First-principles data

## a-InGaZnO4 (low density, 5.24 g/cc), Ga atom (neighbours O at 1.87, 1.90, 1.90, 1.94 and 1.98 Å; nearest metal Ga at 2.69 Å; 4.98 Å from the defect) at an O vacancy holding one H (charge 0; as H on metal; the missing O was bonded to 1 In, 1 Ga and 1 Zn; nearest metals Ga at 1.9 Å, Zn at 2.3 Å, In at 2.3 Å, Zn at 2.7 Å and In at 3.2 Å)
DFT-r2SCAN results
remark: a learned potential made the glass; it may ionize in a larger cell; this form is never the stable one in HSE06
net s spin on the atom (in its PAW sphere): 0.004 electrons
net p spin on the atom (in its PAW sphere): 0.004 electrons
net d spin on the atom (in its PAW sphere): 0.001 electrons